Formula, System, Method, Remark, Segregation energy relative to a substitutional site in bulk Cu (negative = favorable segregation) [eV]
P-doped Σ7 (321)[-111] symmetric tilt grain boundary in fcc Cu, "substituting for Cu 0.7 Å from the boundary plane, one solute atom per 0.96 nm²", r2SCAN, this method missed its lab check, -0.65